DFT results

Compound, System, Functional, Remark, Principal ¹⁷⁷Hf hyperfine value (smallest in size) [MHz], Principal ¹⁷⁷Hf hyperfine value (middle in size) [MHz], Principal ¹⁷⁷Hf hyperfine value (largest in size) [MHz]
m-hafnia, "Va_O–W_Hf center, charge +1, spin 1/2, on the O site with 4 Hf at a mean 2.20 Å, about C1 symmetry, nucleus: Hf with 7 O at 2.04 to 2.23 Å, 3.38 Å from the atom with the most spin", HSE06, hardly checked against measurements for such a metal; the isotropic part lacks core polarization, 22.4, 23.1, 24.7